We ran r2SCAN on CuMgPd14 (space group Amm2) and found that its calculated band gap is 0.0 eV.
When Cd2O6ScTa (space group P2_1/c) is calculated with r2SCAN, the mean Bader basin volume (Cd) is 13.9 Å³, the mean Bader basin volume (Sc) is 8.2 Å³, the mean Bader basin volume (Ta) is 8.8 Å³ and the mean Bader basin volume (O) is 12.5 Å³.